Calculated properties

| crystal | space group | case | method | result |
|---|---|---|---|---|
| Fe5Si3 | No. 229 | (100) surface, a half layer of Fe termination above FeSi3 | DFT (r2SCAN) | outer atoms move out from slab middle (Fe) 0.07 Å |
| Fe3Co | Cmcm | (001) surface, ending in Fe3Co over Fe3Co | DFT (r2SCAN) | outer atoms move out from slab middle (Fe) 0.01 Å; outer atoms move out from slab middle (Co) -0.07 Å |
| SrCaTi2O6 | Pmc21 | (210) surface, ending in O over O, O and SrCaTi2 | DFT (r2SCAN) | outer atoms move out from slab middle (O) 0.33 Å |
| 6H-A phase of Ba3NiSb2O9 | - | (10-10) surface, a half layer of Ba2Ni2 termination above O | r2SCAN+U | outer atoms move out from slab middle (Ni) -0.56 Å; outer atoms move out from slab middle (Ba) -0.07 Å |
| Mg2GeO4 | Pnma | (010) surface, ending in half a plane of Mg over O | DFT (r2SCAN) | outer atoms move out from slab middle (Mg) -0.22 Å |
| La3NiPd | No. 12 | (001) surface, Pd termination above La | DFT (r2SCAN) | outer atoms move out from slab middle (Pd) -0.46 Å |
| Sc2ZrO | No. 65 | (110) surface, a half layer of Zr termination above Sc | DFT (r2SCAN) | outer atoms move out from slab middle (Zr) -0.32 Å |
| VPt | No. 123 | (100) surface, a half layer of Pt termination above V | DFT (r2SCAN) | outer atoms move out from slab middle (Pt) -0.05 Å |